We ran PBEsol on the (110) SnSi2 surface in I4/mmm, no. 139 (7.1 Å film) (remark: doubtful: the k-mesh, or the interpolation on it, may be too coarse) and found that its mean density of states in a window of roughly ±0.2 eV centred on EF is 0.431 states/eV per atom.
We ran PBE on SrPd3Pt2 in Cmmm, no. 65 and found that its formation energy per atom is -0.47 eV per atom.
We ran PBE on TiW in Cmmm and found that its unit-cell edge length a is 3.176 Å, its lattice parameter b is 4.555 Å, its unit-cell edge length c is 4.471 Å, its crystallographic density Dx is 11.90 g/cc, its average nearest-neighbor distance is 2.742 Å and its minimum interatomic distance is 2.742 Å.
We ran MACE-MPA-0 (machine-learned potential) on a neutral Ge-on-Si antisite (next to 4 Ge) in Ge5Si2 in P-1 (28-atom cell, Ge-rich) and found that its energy of formation is 0.00 eV.